DFT results

PBE0-D3(BJ)//ωB97X-D3(BJ) predicts that the gas-phase dissociative electron attachment e⁻ + GeCl3(NMe2) → GeCl2(NMe2) + Cl⁻ (remark: not checked against measurements) has a thermochemical threshold E_th(0 K) of 0.16 eV.

r2SCAN-D4//ωB97X-D3(BJ) predicts that the gas-phase dissociation SiH3(tBu) → SiH3 + tBu (remark: not checked against measurements) has an energy required to break the bond at T = 0 K of 2.94 eV.

RPBE on rescaled rev-vdW-DF2 geometries gives Hf_Cu in Cu(100) (site depth 1.8 Å) (remark: the same calculation in rev-vdW-DF2 missed its lab check on pure metals) a substitution energy of Hf for Cu relative to bulk Hf and bulk Cu of 0.03 eV and a ΔE_seg (this site minus the equivalent site at 5.4 Å depth) of -0.11 eV.

PBE0-D3(BJ) gives the gas-phase reaction Al(N(CH3)2)2(CH3) → Al(N(CH3)2)(CH3N)(CH3) + CH3 (remark: not checked against measurements) a reaction enthalpy at 298 K of 350.1 kJ/mol and a ΔS_reaction (T = 298 K, P = 1 bar) of 191 J/(mol K).